Computed values

N on O's site near the interface of amorphous HfO2 on amorphous In2O3, 0.6 Å into the amorphous In2O3 from interface 1; HSE06 (remark: one site in one model; one charge is only metastable; the glass itself may hold the carrier; this method missed its lab check); Et − Ev (0/-1), a-In₂O₃ 2.20 eV